{"compound": "Si-terminated NiSi2(111) surface with one Si atom at 1.4 Å depth replaced by Zn", "method": "rev-vdW-DF2", "remark": "this method missed its lab check on pure metals", "substitutional energy of Zn at the Si site (μ_Zn and μ_Si from the pure solids) [eV]": 0.13, "solute segregation energy (zero at the corresponding site 4.6 Å deep, negative where this site is more stable) [eV]": 0.43}